DFT results

With PBEsol, we obtain for monoclinic La6GeTe5 [C2/m] a frequency of the lowest Γ-point optical mode (negative values denote imaginary frequencies) of 52.30 cm^-1.
With PBEsol, we obtain for Zr5NO2 [C2/c] a frequency of the lowest Γ-point optical mode (negative values denote imaginary frequencies) of 116.0 cm^-1.
With PBEsol, we obtain for monoclinic IrCu [C2/m] a frequency of the lowest Γ-point optical mode (negative values denote imaginary frequencies) of 84.66 cm^-1.
With PBEsol, we obtain for monoclinic Sc2AlN3 [P21/m] a frequency of the lowest Γ-point optical mode (negative values denote imaginary frequencies) of 171.0 cm^-1.
Calculations on tetragonal HfTi4C2N3 [I4mm] with PBEsol yield a frequency of the lowest Γ-point optical mode (negative values denote imaginary frequencies) of 121.1 cm^-1.
With PBEsol, we obtain for hexagonal Ca2Ag [P-62m] a frequency of the lowest Γ-point optical mode (negative values denote imaginary frequencies) of 50.14 cm^-1.
With PBEsol, we obtain for tetragonal Zr5RuCo4 [P4/mmm] a frequency of the lowest Γ-point optical mode (negative values denote imaginary frequencies) of 44.07 cm^-1.
With PBEsol, we obtain for trigonal KMnSbI6 [P312] a frequency of the lowest Γ-point optical mode (negative values denote imaginary frequencies) of 19.88 cm^-1.
With PBEsol, we obtain for RbSiH3 [P21/m] a frequency of the lowest Γ-point optical mode (negative values denote imaginary frequencies) of 48.59 cm^-1.
Calculations on SrMgZn2F8 [Cmmm] with PET-MAD-S 1.6 (machine-learned potential) yield a frequency of the lowest Γ-point optical mode (negative values denote imaginary frequencies) of -45.81 cm^-1.
Calculations on rhombohedral IrPd3As8 [R-3] with PBEsol yield a frequency of the lowest Γ-point optical mode (negative values denote imaginary frequencies) of 91.88 cm^-1.
Calculations on LiRuO3 [Pnma] with PBEsol yield a frequency of the lowest Γ-point optical mode (negative values denote imaginary frequencies) of -106.7 cm^-1.
With PET-OMAD-S (machine-learned potential), we obtain for monoclinic Sn2Si5C [Cm] a frequency of the lowest Γ-point optical mode (negative values denote imaginary frequencies) of 78.71 cm^-1.
Calculations on CdZn4S5 [Imm2] with PET-OMAD-S (machine-learned potential) yield a frequency of the lowest Γ-point optical mode (negative values denote imaginary frequencies) of 53.54 cm^-1.
With PET-MAD-S 1.6 (machine-learned potential), we obtain for tetragonal BaGaSbF [P4/nmm] a frequency of the lowest Γ-point optical mode (negative values denote imaginary frequencies) of 55.22 cm^-1.
With LDA, we obtain for tetragonal YHfSb [P4/nmm] a frequency of the lowest Γ-point optical mode (negative values denote imaginary frequencies) of 88.17 cm^-1.